Computed values

TiMo3N4 (space group P-3m1) | MACE-MPA-0 (machine-learned potential) | VRH shear modulus G: 180.9 GPa | Young's modulus (Voigt–Reuss–Hill average): 470.7 GPa | elastic constant C11: 618.9 GPa | elastic constant C12: 270.3 GPa | elastic constant C13: 249.3 GPa | elastic constant C33: 795.4 GPa
TiSiC2 (space group P3m1), (0001) biaxial strain, ε = +2% | GGA-PBE (remark: doubtful) | static k value: 23